Simulation summary

Calculations on Cu6 Pb1 (R-3m) with PBEsol yield a near-Fermi-level density of states (DOS, window half-width ≈ 0.2 eV) of 0.295 states/eV per atom. Calculations on Mo4 Ti3 (I4/mmm) (under 10 GPa pressure) with r²SCAN yield a near-Fermi-level density of states (DOS, window half-width ≈ 0.2 eV) of 0.972 states/eV per atom. With LDA, we obtain for D019 Ni3Sn (under 8 GPa pressure) a near-Fermi-level density of states (DOS, window half-width ≈ 0.2 eV) of 0.549 states/eV per atom. Calculations on V4TiC5 (R-3m) (at 1.5 GPa) with HSE06 yield a near-Fermi-level density of states (DOS, window half-width ≈ 0.2 eV) of 0.225 states/eV per atom. With rMGGAC, we obtain for Co1 Ni4 Sn3 Y2 (P-4m2) a near-Fermi-level density of states (DOS, window half-width ≈ 0.2 eV) of 0.699 states/eV per atom, a spin polarization near the Fermi level of -2.40 % and a highest spin magnetic moment among all atomic sites of 1.958 μ_B. With HSE06, we obtain for Al1 In3 N1 Sb3 (P3m1) a near-Fermi-level density of states (DOS, window half-width ≈ 0.2 eV) of 0.108 states/eV per atom. Calculations on Co1 Ni1 Pt2 Sc4 (R-3m) with PBEsol yield a near-Fermi-level density of states (DOS, window half-width ≈ 0.2 eV) of 0.631 states/eV per atom. With r²SCAN, we obtain for Li2Al (Cmcm) a near-Fermi-level density of states (DOS, window half-width ≈ 0.2 eV) of 0.327 states/eV per atom. Calculations on InBiSe2 (C2/c) with r²SCAN yield a near-Fermi-level density of states (DOS, window half-width ≈ 0.2 eV) of 0.180 states/eV per atom. With r²SCAN, we obtain for Pr2O2S (P-3m1) a near-Fermi-level density of states (DOS, window half-width ≈ 0.2 eV) of 0.854 states/eV per atom, a spin polarization near the Fermi level of 100 % and a highest spin magnetic moment among all atomic sites of 1.836 μ_B. With PBEsol+SOC, we obtain for As1 Ru1 Ti1 (P-62m) (keeping the TiFeAs lattice) a near-Fermi-level density of states (DOS, window half-width ≈ 0.2 eV) of 0.687 states/eV per atom. With r²SCAN, we obtain for Ni2GeSi (P21/m) (-1% biaxial strain in the (001) plane) a near-Fermi-level density of states (DOS, window half-width ≈ 0.2 eV) of 0.277 states/eV per atom, a strain energy of 2.467 meV atom⁻¹ and an avg. in-plane stress (+ = tension) of -2.989 GPa. Calculations on Mn3 Ta5 (P4/mmm) with WC yield a near-Fermi-level density of states (DOS, window half-width ≈ 0.2 eV) of 0.376 states/eV per atom. Calculations on PbSiGe2 (Amm2) (-1.6% uniaxial strain along [100]) with HSE06 yield a near-Fermi-level density of states (DOS, window half-width ≈ 0.2 eV) of 0.045 states/eV per atom. With LDA, we obtain for Bi2 Fe1 Ni1 Zr4 (Pm) a near-Fermi-level density of states (DOS, window half-width ≈ 0.2 eV) of 0.821 states/eV per atom. With MVS, we obtain for Ba3Hg4Ge2 (C2/m) a near-Fermi-level density of states (DOS, window half-width ≈ 0.2 eV) of 0.430 states/eV per atom.